DFT results

With r2SCAN molecular dynamics, we obtain for one impact of a neutral 25 eV Kr atom on clean Si(100)-p(2×2) asymmetric-dimer surface after addition of 13.5 F/nm² (0° incidence, line of flight 0.72 Å from F located 1.0 Å above the top and 1.81 Å from Si located 0.2 Å under the top, surface temperature 0 K) (remark: the total energy wasn't well conserved; one trajectory, not a mean) a peak recoil kinetic energy of any single Si atom in the slab of 4.65 eV and a peak recoil kinetic energy of any single F atom in the slab of 7.23 eV.